Compound; Space group; System; Method; Remark; Result; measured
cubic BaF₂; Fm3̄m; -; r²SCAN+rVV10; -; "shear modulus of elasticity 26 GPa; elastic modulus 68 GPa"; shear modulus 25 GPa, Young's modulus 65 GPa (cubic, 293 K, polycrystal average from single-crystal data)
SnSbSe2S2; P-3m1; -; r²SCAN+rVV10; -; bulk modulus B_0 33 GPa; -
tetragonal Cu1 O4 Pa1; I4/mcm; -; r2SCAN; the crystal is unstable; O₂ release energy -2.69 eV per molecule; -
Ca7CuZn8O16; P21; -; r²SCANh; -; V/N 11.6 Å³/atom; -
La2OSeF2; P63/m; -; r2SCAN; -; bulk modulus B_0 81 GPa; -
post-perovskite CaIrO₃; -; (130) slab; r2SCAN; -; E_ad (intact H₂, r2SCAN) -0.66 eV; -
orthorhombic Ga4 Se7 Sr1; Pmn2₁; -; HSE06; -; calculated E_g^dir 2.77 eV; -
Cu3Be8Zn; R3m; -; r2SCAN; -; formation energy -0.13 eV per atom; -
tetragonal O5 Ta1 V1; P4/n; (001) slab; r²SCAN+U+rVV10; -; γ_surf 0.70 J/m²; -
NaCu3Ti4O12; Im-3; double counting: following, kelvin: 600; r²SCAN+DMFT at 600 K, paramagnetic; -; paramagnetic DMFT band gap 0.0 eV; -
boron sillenite (Bi₁₂BO₂₀); -; -; r²SCAN+rVV10; -; V/N 15.0 Å³/atom; -
monoclinic Mo1 O3; Pc; -; r2SCAN; -; calculated band gap 2.36 eV; Mo1 O3 (Pnma): band gap 2.9 eV